GGA-PBEsol run on monoclinic GePbSi6 (Cm) (remark: without LO-TO splitting) finished: highest-frequency Γ mode without LO–TO splitting = 467 1/cm
GGA-PBEsol run on RuLiZn2 (Fm-3m) (remark: without LO-TO splitting) finished: highest-frequency Γ mode without LO–TO splitting = 410 1/cm
GGA-PBEsol run on ZrTiNbAu (P4mm) (remark: without LO-TO splitting) finished: highest-frequency Γ mode without LO–TO splitting = 249 1/cm
DFT-LDA run on tetragonal Bi3BrO4 (P4/mmm) (remark: without LO-TO splitting) finished: highest-frequency Γ mode without LO–TO splitting = 502 1/cm
PET-OMat-S (machine-learned potential) run on tetragonal CoMnZn4 (P4/mmm) (remark: without LO-TO splitting) finished: highest-frequency Γ mode without LO–TO splitting = 236 1/cm
r²SCAN run on orthorhombic Ca3N3V (Cmcm) (remark: without LO-TO splitting) finished: highest-frequency Γ mode without LO–TO splitting = 776 1/cm
N12 run on tetragonal AgAlCd2Se4 (I-42m) (remark: without LO-TO splitting) finished: highest-frequency Γ mode without LO–TO splitting = 343 1/cm
CHGNet 0.3.0 (machine-learned potential) run on tetragonal GeNd2Ru2Si (P4mm), at 4 GPa (remark: without LO-TO splitting) finished: highest-frequency Γ mode without LO–TO splitting = 241 1/cm